Computed values

Task: estimate the harmonic transition-state theory on r2SCAN+rVV10//rev-vdW-DF2 result for *SiHF3 → *SiF3 + *H over Rh(100) (remark: the same calculation in rev-vdW-DF2 missed its lab check on barriers; it probably has a faster way to split; no saddle was found on the path).
Answer: log10(k1/s⁻¹), forward step, T = 200 °C 12.0, log10(k1/s⁻¹), forward step, T = 300 °C 12.2, log10(k1/s⁻¹), forward step, T = 400 °C 12.4, common logarithm of the rate constant of the back reaction in s⁻¹ per site, at 300 °C and unit coverages -1.8 and common logarithm of the reaction probability per molecule striking the surface from the gas at 300 °C -0.4

Q: What does harmonic transition-state theory on r2SCAN+rVV10//rev-vdW-DF2 give for the reaction Ru(C6H6)(chd)* → Ru(chd)* + C6H6* on Ru(10-15) precovered with 1.2 chd per nm² (1.69 nm² cell, chd: 1,3-cyclohexadiene) (remark: the same calculation in rev-vdW-DF2 missed its lab check on clean surfaces' barriers; an adsorbate's ring lies on the surface, and has nearly left its metal; DFT didn't follow the whole path; may be too fast, as any rise to the separated fragments isn't counted)?
A: The log10(k1/s⁻¹), forward step, T = 200 °C is 10.1, the log10(k1/s⁻¹), forward step, T = 300 °C is 10.6 and the log10(k1/s⁻¹), forward step, T = 400 °C is 10.9.

Q: What does harmonic transition-state theory on RPBE//rev-vdW-DF2 give for the reaction (Cp)* → cyclo[CCHCHCHCH]* + H* on Ir(111) precovered with 3.9 N per nm² (1.03 nm² cell)?
A: The log10(k1/s⁻¹), forward step, T = 200 °C is 4.0, the log10(k1/s⁻¹), forward step, T = 300 °C is 5.8, the log10(k1/s⁻¹), forward step, T = 400 °C is 7.1 and the common logarithm of the rate constant of the back reaction in s⁻¹ per site, at 300 °C and unit coverages is 8.4.

Q: What does harmonic transition-state theory on r2SCAN+rVV10//rev-vdW-DF2 give for the dissociation of adsorbed (CH3)3CNH2 to adsorbed CH3C(CH2)(CH3)NH2 and H on Mo(110) with 2.3 preadsorbed acetylacetonate ligands per nm² (1.75 nm² cell, acac: acetylacetonate) (remark: the same calculation in rev-vdW-DF2 missed its lab check on clean surfaces' barriers; the layer has a lower arrangement that the search missed; may be too fast, as any rise to the separated fragments isn't counted)?
A: The log10(k1/s⁻¹), forward step, T = 200 °C is 6.0, the log10(k1/s⁻¹), forward step, T = 300 °C is 7.2 and the log10(k1/s⁻¹), forward step, T = 400 °C is 8.0.

Q: What does harmonic transition-state theory on RPBE//rev-vdW-DF2 give for the surface step MoCl4* + H* → MoCl3* + HCl* on the Mo/Si-terminated (110) surface of tetragonal MoSi2 (remark: the path's real top is probably higher; only an estimate, as no saddle converged)?
A: The log10(kf/s⁻¹) at 200 °C, per site at unit coverages is -0.2, the log10(kf/s⁻¹) at 300 °C, per site at unit coverages is 2.5, the log10(kf/s⁻¹) at 400 °C, per site at unit coverages is 4.3 and the common logarithm of the rate constant of the back reaction in s⁻¹ per site, at 300 °C and unit coverages is 13.0.

Task: estimate the harmonic transition-state theory on optB88-vdW//rev-vdW-DF2 result for the reaction Cu(hfac)* → Cu(CF3C(O)CC(CF3)O)* + H* on Al/Cu-terminated θ-CuAl2(101) (hfac: hexafluoroacetylacetonate) (remark: the same calculation in rev-vdW-DF2 missed its lab check on barriers; the barrier may be too low, as DFT didn't follow the whole path).
Answer: log10(k1/s⁻¹), forward step, T = 200 °C -5.6, log10(k1/s⁻¹), forward step, T = 300 °C -2.3, log10(k1/s⁻¹), forward step, T = 400 °C 0.1 and common logarithm of the rate constant of the back reaction in s⁻¹ per site, at 300 °C and unit coverages 1.5

Q: What does harmonic transition-state theory on optB88-vdW//rev-vdW-DF2 give for the reaction SiN(CH3)2* → N(CH3)2* + Si* on Co/Si-terminated CoSi2(110) (remark: the same calculation in rev-vdW-DF2 missed its lab check on barriers)?
A: The log10(k1/s⁻¹), forward step, T = 200 °C is 1.5, the log10(k1/s⁻¹), forward step, T = 300 °C is 3.3, the log10(k1/s⁻¹), forward step, T = 400 °C is 4.5 and the common logarithm of the rate constant of the back reaction in s⁻¹ per site, at 300 °C and unit coverages is 4.7.